Calculations on Co_i at the undissociated 60° dislocation core in Si (space group Fd$\bar{3}$m, #227) (Burgers vector 1/2⟨110⟩, line along ⟨110⟩, glide plane (111), core structure: glide set, with a 5/7 ring and its core atoms paired along the line, one defect per 15.4 Å of line) with r2SCAN meta-GGA yield a distance from Co to its nearest atom (in the bulk, charge +1) of 2.41 Å, a Löwdin charge of Co (in the bulk, charge +1) of 0.77 e and a Hirshfeld moment of Co (in the bulk, charge +1) of 1.61 μB.
Calculations on an extra Co atom in ordinary-density amorphous SiO$_2$ built by bond switching (charge state +2, ground-state site in each structural model, averaged over models) with r2SCAN meta-GGA (remark: this method missed its lab check; the glass is a bond-switching model) yield a distance from Co to its nearest atom of 2.00 Å.